When gaseous GaClBr2⁺ (doublet, cation of: dibromochlorogallium) is calculated with ωB97X-D3(BJ), the q_Hirshfeld(Ga) is 0.62 e, the q_Hirshfeld(Cl) is -0.01 e, the per-atom Br Hirshfeld charge is 0.20 e, the Hirshfeld spin on Ga is 0.01, the Hirshfeld spin on Cl is 0.00 and the spin population (Hirshfeld) of each bromine atom is 0.50.
We ran ωB97X-D3(BJ) on gaseous GaCl3(thf) (name: trichloro(tetrahydrofuran)gallium) and found that its q_Hirshfeld(Ga) is 0.42 e, its lowest net atomic charge on Cl from Hirshfeld population analysis is -0.25 e, its maximum Hirshfeld atomic charge q_max(Cl) is -0.24 e and its Hirshfeld charge on the tetrahydrofuran ligand is 0.30 e.
We ran ωB97X-D3(BJ) on gaseous GaMe2(GeH3) (name: (germyl)dimethylgallium) and found that its q_Hirshfeld(Ga) is 0.44 e, its Hirshfeld fragment charge per coordinated methyl group is -0.16 e and its Hirshfeld charge on the germyl ligand is -0.12 e.
We ran ωB97X-D3(BJ) on gaseous GaF3(CO)⁺ (doublet, in loosely held pieces, cation of: carbonyltrifluorogallium) (remark: DFT may falsely share the charge between the ion's pieces) and found that its q_Hirshfeld(Ga) is 1.01 e, its lowest net atomic charge on F from Hirshfeld population analysis is -0.19 e, its maximum Hirshfeld atomic charge q_max(F) is -0.02 e, its Hirshfeld spin on Ga is 0.01, its minimum stockholder (Hirshfeld) spin population at an individual F atom is 0.01 and its max. Hirshfeld spin on any one F atom is 0.25.
We ran ωB97X-D3(BJ) on gaseous GaMe2(hfac)⁻ (doublet, anion of: (hexafluoroacetylacetonato)dimethylgallium) and found that its q_Hirshfeld(Ga) is 0.53 e, its Hirshfeld fragment charge per coordinated methyl group is -0.25 e, its Hirshfeld charge on the hexafluoroacetylacetonato ligand is -1.03 e, its Hirshfeld spin on Ga is 0.01, its Hirshfeld ρs per Me ligand is 0 and its Hirshfeld spin population on the hexafluoroacetylacetonato ligand is 0.98.
We ran ωB97X-D3(BJ) on gaseous GaFBr (name: bromofluorogallium) and found that its q_Hirshfeld(Ga) is 0.47 e, its q_Hirshfeld(F) is -0.31 e, its q_Hirshfeld(Br) is -0.16 e, its Hirshfeld spin on Ga is 0.70, its Hirshfeld spin on F is 0.09 and its Hirshfeld spin on Br is 0.20.
We ran ωB97X-D3(BJ) on gaseous GaFCl2 (name: dichlorofluorogallium) and found that its q_Hirshfeld(Ga) is 0.62 e, its q_Hirshfeld(F) is -0.29 e and its per-atom Cl Hirshfeld charge is -0.17 e.
When gaseous GaH2(OiPr)⁻ (doublet, anion of: dihydrido(isopropoxo)gallium) is calculated with ωB97X-D3(BJ), the q_Hirshfeld(Ga) is -0.07 e, the Hirshfeld partial charge of each terminal H ligand at the Ga center is -0.21 e, the net Hirshfeld charge on the OiPr ligand is -0.50 e, the Hirshfeld spin on Ga is 0.76, the Hirshfeld ρs per terminal H at the central Ga is 0.07 and the OiPr spin population (Hirshfeld) is 0.10.
When gaseous GaF2Cl (name: chlorodifluorogallium) is calculated with ωB97X-D3(BJ), the q_Hirshfeld(Ga) is 0.72 e, the per-atom F Hirshfeld charge is -0.28 e and the q_Hirshfeld(Cl) is -0.15 e.
We ran ωB97X-D3(BJ) on gaseous GaH2(NiPr2)⁺ (doublet, cation of: (diisopropylamido)dihydridogallium) and found that its q_Hirshfeld(Ga) is 0.53 e, its Hirshfeld partial charge of each terminal H ligand at the Ga center is -0.07 e, its Hirshfeld charge on the diisopropylamido ligand is 0.62 e, its Hirshfeld spin on Ga is 0.02, its Hirshfeld ρs per terminal H at the central Ga is 0.01 and its Hirshfeld spin population on the diisopropylamido ligand is 0.95.
When gaseous GaCl(OiPr)⁺ (singlet, cation of: chloro(isopropoxo)gallium) is calculated with ωB97X-D3(BJ) (remark: the ion is at best metastable), the q_Hirshfeld(Ga) is 0.86 e, the q_Hirshfeld(Cl) is 0.02 e and the net Hirshfeld charge on the OiPr ligand is 0.12 e.
We ran ωB97X-D3(BJ) on gaseous GaMe3(OMe2) (name: (dimethyl ether)trimethylgallium) and found that its q_Hirshfeld(Ga) is 0.41 e, its Hirshfeld fragment charge per coordinated methyl group is -0.21 e and its Hirshfeld charge on the dimethyl ether ligand is 0.23 e.
We ran ωB97X-D3(BJ) on gaseous Ga(dmae) (name: (2-dimethylaminoethoxo)gallium) and found that its q_Hirshfeld(Ga) is 0.14 e and its Hirshfeld charge on the 2-dimethylaminoethoxo ligand is -0.14 e.
When gaseous GaMeI2⁻ (doublet, anion of: diiodo(methyl)gallium) is calculated with ωB97X-D3(BJ), the q_Hirshfeld(Ga) is 0.07 e, the net Hirshfeld charge on the Me ligand is -0.27 e, the per-atom I Hirshfeld charge is -0.40 e, the Hirshfeld spin on Ga is 0.64, the net Hirshfeld spin population (α − β) on Me is 0.13 and the spin population (Hirshfeld) of each iodine atom is 0.11.
When gaseous Ga(NH2)2 (name: diamidogallium) is calculated with ωB97X-D3(BJ), the q_Hirshfeld(Ga) is 0.37 e, the Hirshfeld partial charge of each amido group is -0.18 e, the Hirshfeld spin on Ga is 0.76 and the Hirshfeld spin on each NH2 group is 0.12.
We ran ωB97X-D3(BJ) on gaseous GaMe2(NH2) (name: amidodimethylgallium) and found that its q_Hirshfeld(Ga) is 0.52 e, its Hirshfeld fragment charge per coordinated methyl group is -0.16 e and its Hirshfeld charge of the amido ligand is -0.19 e.
We ran ωB97X-D3(BJ) on gaseous GaCl(OMe)⁻ (singlet, anion of: chloro(methoxo)gallium) and found that its q_Hirshfeld(Ga) is -0.04 e, its q_Hirshfeld(Cl) is -0.49 e and its Hirshfeld charge on the methoxy ligand is -0.47 e.
When gaseous GaCl(NMe3) (name: chloro(trimethylamine)gallium) is calculated with ωB97X-D3(BJ), the q_Hirshfeld(Ga) is 0.17 e, the q_Hirshfeld(Cl) is -0.34 e and the Hirshfeld charge on the trimethylamine ligand is 0.17 e.